Calculated properties

According to PBEsol, K2Sn2CTe (P3m1, no. 156) has a lattice parameter a of 3.811 Å, a cell length c of 13.07 Å, a density ρ of 4.598 g/cm³, a mean nearest-neighbour distance of 2.808 Å and a smallest interatomic separation of 2.307 Å. At the PBE+D3(BJ) level, TiZrS2Se2 (P-3m1, no. 164) shows a lattice parameter a of 3.545 Å and a cell length c of 11.55 Å. At the PBEsol level, P substituting for Te in Cd2SeTe (R3m) (under -2.4% of biaxial strain in the (0001) plane ({111} on the underlying cubic axes), 1 in 7) shows a lattice parameter a of 4.343 Å, a cell length c of 21.89 Å, an average of the 4 shortest interatomic distances from the doping site of 2.474 Å and a relative change in volume per atom of -1.071 %. According to r²SCAN, Cl on the S site in a sheet of MoS2 (molybdenum disulfide) (1 out of 24) has a lattice parameter a of 3.198 Å, a vertical distance between the top and bottom atoms of 3.194 Å, an average of the 3 shortest interatomic distances from the doping site of 2.503 Å and an areal strain based on area per atom of 0.924 %.